DFT results

formula	space group	method	largest site-resolved magnetic moment [μB]	J_s [T]	energy advantage of parallel spin alignment over the best alternative arrangement [meV per magnetic atom]
LiCoMnO4	Imma	r²SCAN+U	2.66	0.00	-1